B2NP(100) in P-4m2, film thickness 7.2 Å by TPSS => IP 4.83 eV